W₂MoS₄Te₂ (space group Cm), 2D slab, 1-layer slab | HSE06+D3 | computed energy band gap: 2.07 eV
ordered Na₁.₅Li₀.₅MnBr₂Cl₂ (space group Pm) | HSE06 hybrid DFT | computed energy band gap: 4.78 eV
Pb₄GeTe₅ (space group R-3m), (11-20) surface plane, 4.5 Å thick film | r2SCAN meta-GGA | computed energy band gap: 1.21 eV
Na4GaI5 (space group C2/m), (110) surface, 8.6 Å film | HISS | computed energy band gap: 4.09 eV